Simulation summary

| Formula | Symmetry | Case | Theory | Remark | Result |
|---|---|---|---|---|---|
| Ta₂Si₃C₄Ge | No. 119 | -3% biaxial strain parallel to (110) | MS-PBEl | doubtful | strain energy E_s 18.23 meV/atom |
| Al₄InN₂P₃ | No. 160 | +3% biaxial strain parallel to (101̄0) | r²SCAN | - | strain energy E_s 19.30 meV/atom; mean biaxial stress (tension positive) 5.811 GPa |
| InAgTe₂ | No. 122 | +0.75% axial strain in the [110] direction | r2SCAN+rVV10 | - | strain energy E_s 0.224 meV/atom; uniaxial normal stress (compression negative) 0.286 GPa |
| trigonal Se | P3121 | -3% biaxial strain in the (0001) plane | LDA | doubtful: it relaxed to a cell whose proportions differ from the given one's by over 8% | strain energy E_s 7.713 meV/atom; mean biaxial stress (tension positive) -1.631 GPa |
| AlN | - | -1% axial strain in the [0001] direction | r²SCAN | - | strain energy E_s 1.186 meV/atom; uniaxial normal stress (compression negative) -3.390 GPa |
| tetragonal ZrO₂ | - | +1% axial strain in the [001] direction | r²SCAN | - | strain energy E_s 0.967 meV/atom; uniaxial normal stress (compression negative) 2.717 GPa |
| AlScCu₂Se₄ | No. 121 | +1% biaxial strain parallel to (001) | PET-MAD-S 1.6 (machine-learned potential) | - | strain energy E_s 0.862 meV/atom; mean biaxial stress (tension positive) 0.601 GPa |
| BeZnTe2 | Pmn21 | +2.4% uniaxial strain along [001] | r²SCAN | - | strain energy E_s 2.773 meV/atom; uniaxial normal stress (compression negative) 1.482 GPa |
| Ba₂Te₂SeS | No. 1 | -1.2% biaxial strain parallel to (001) | vdW-DF | - | strain energy E_s 1.743 meV/atom; mean biaxial stress (tension positive) -0.607 GPa |
| 4H-Ge | P63/mmc | +3.6% biaxial strain in the (11-20) plane, other dimensions held | HSE12s | - | strain energy E_s 34.12 meV/atom; mean biaxial stress (tension positive) 5.692 GPa |
| TiNiGe | Pnma | +1.5% biaxial strain in the (001) plane, other dimensions held | rev-vdW-DF2 | - | strain energy E_s 6.440 meV/atom; mean biaxial stress (tension positive) 4.857 GPa |
| PtSn₂S₄Se₂ | No. 12 | +0.5% biaxial strain parallel to (100) | PET-OMat-S+D3(BJ) (machine-learned potential) | - | strain energy E_s 0.224 meV/atom; mean biaxial stress (tension positive) 0.314 GPa |
| VNbMgO₂F₈ | No. 8 | +3.6% axial strain in the [100] direction | r2SCAN+D3(BJ) | - | strain energy E_s 2.700 meV/atom; uniaxial normal stress (compression negative) 1.623 GPa |
| rock salt BaO | - | +1.2% biaxial strain parallel to (001) | rigid-ion Morse (force field) | - | strain energy E_s 2.681 meV/atom; mean biaxial stress (tension positive) 1.663 GPa |
| cubic MgO₂ | - | -3% biaxial strain parallel to (001) | SevenNet-0 (machine-learned potential) | - | strain energy E_s 11.86 meV/atom; mean biaxial stress (tension positive) -6.780 GPa |
| Hf₂Ge | No. 140 | [001], [110] shear strain component = +1.5% | PET-OMAD-S (machine-learned potential) | - | strain energy E_s 1.078 meV/atom; σ_shear 1.233 GPa |